When an interstitial Ti atom in wurtzite GaN (charge +2, spin 1, about C3v symmetry, nucleus: Ga with 4 N at 1.94 to 1.98 Å, 3.79 Å from the atom with the most spin, mean of 3 alike) is calculated with DD-PBE0 on HSE06 geometries, the CQ(⁶⁹Ga) is 8.93 MHz and the spin density integrated over the atom's Voronoi cell is 0.004 electrons. When a short-circuited TiN(111)/Hf0.5Zr0.5O2(001)/TiN(111) capacitor with a polar Pca2_1 film and Ti-terminated electrodes (8 cation planes thick, ordered alloy, rock-salt TiN strained to fit the film, abrupt single-domain model, polarization counted from cubic fluorite, with 1/6 O added for each outermost cation at its top interface, at the top electrode) is calculated with PBEsol on r2SCAN+rVV10 geometries (remark: the same calculation in r2SCAN+rVV10 missed its lab check; sensitive to spin; includes any change in the interface's bonding), the Φn(P away from electrode) − Φn(P toward electrode) is -0.09 eV. When H interstitial near the Si3N4–Si(001) interface (1.5 Å from interface 1 in a-Si3N4, bonded to 1 N for q = +1 and to 1 Si for q = -1) is calculated with HSE06 (remark: one site in one model; this method missed its lab check; includes rebonding), the configuration coordinate displacement ΔQ for the +1/-1 transition is 3.8 amu^½ Å. When F adatom on free-standing monolayer GaSe is calculated with r2SCAN+rVV10 (remark: the same atoms are lower as another defect; not checked against measurements), the ΔHf(q = 0) vs F2 gas is -1.51 eV.